* CaZrGeO5 in #15: CHGNet 0.3.0 (machine-learned potential) V/N 14.0 Å^3/atom
* HfSnS4 in I-4: DFT (PBEsol) K0 11 GPa